First-principles data

r2SCAN gives tetragonal SnPt₆Mg (#123) a Pt 5d electron count per atom (filled states) of 9.0, an EF-referenced center of mass of the occupied Pt 5d partial DOS of -3.30 eV, a Sn 5s electron count per atom (filled states) of 1.5, an EF-referenced center of mass of the occupied Sn 5s partial DOS of -7.72 eV, a Sn 5p electron count per atom (filled states) of 2.5 and an EF-referenced center of mass of the occupied Sn 5p partial DOS of -5.20 eV.
r2SCAN predicts that tetragonal ordered Hf₀.₅Zr₁.₅Au (#99) has a real part of the dielectric function at 633 nm of 2.3 and an optical dielectric constant (imaginary part, 633 nm) of 26.
r2SCAN gives tetragonal Al₂PtNi₂CoMn₂ (#115) a real part of the dielectric function at 633 nm of 2.0 and an optical dielectric constant (imaginary part, 633 nm) of 13.
r2SCAN predicts that orthorhombic IrCoFeNb (#47) has an elastic constant C11 of 240 GPa, an elastic constant C12 of 170 GPa, an elastic constant C13 of 172 GPa, an elastic constant C22 of 366 GPa, an elastic constant C23 of 211 GPa and an elastic constant C33 of 331 GPa.
r2SCAN predicts that tetragonal Sn₄ZnRh (#140) has a Rh 4d electron count per atom (filled states) of 8.5, an EF-referenced center of mass of the occupied Rh 4d partial DOS of -2.99 eV, a Zn 3d electron count per atom (filled states) of 10, an EF-referenced center of mass of the occupied Zn 3d partial DOS of -8.00 eV, a Sn 5s electron count per atom (filled states) of 1.6 and an EF-referenced center of mass of the occupied Sn 5s partial DOS of -7.33 eV.
r2SCAN predicts that rhombohedral InPd₈La₃ (#160) has a nearest-neighbour Pd–Pd distance of 2.73 Å, a nearest-neighbour bond length d(Pd–In) of 2.95 Å and a nearest-neighbour bond length d(La–Pd) of 3.06 Å.
r2SCAN gives tetragonal Sc₃GeN (#127) a resistivity–mean free path product along the worst axis of 19.9 ×10⁻¹⁶ Ω m² and a spin polarization of the current of -6 %.
r2SCAN predicts that rhombohedral Au₂AgPtCa₄ (#166) has an elastic constant C11 of 84.2 GPa, an elastic constant C12 of 42.7 GPa, an elastic constant C13 of 36.1 GPa, an elastic constant C33 of 94.6 GPa, an elastic constant C44 of 20.9 GPa and an elastic constant C14 of -1.9 GPa.
r2SCAN gives 3R-CaGe₂ a visible transmittance T_vis at a film thickness of 10 nm of 22 %, a width of the hyperbolic region of 0.11 eV and an avg. Im ε_inter for λ from 800 to 2500 nm of 2.4.
r2SCAN predicts that hexagonal Ga₅AgSc₃ (#189) has a reflectivity at 450 nm of 57 %, a reflectivity at 550 nm of 55 %, a reflectivity at 633 nm of 57 % and a reflectivity at 650 nm of 57 %.
r2SCAN predicts that BaNb2O6 (C2221) has an elastic constant C11 of 158 GPa, an elastic constant C12 of 39.2 GPa, an elastic constant C13 of 30.7 GPa, an elastic constant C22 of 226 GPa, an elastic constant C23 of 86.7 GPa and an elastic constant C33 of 202 GPa.
r2SCAN predicts that orthorhombic GaScSr₂S₅ (#36) has an E_above_hull of 13 meV per atom, an E_coh of 4.77 eV/atom and a theoretical density of 3.62 g/cm³.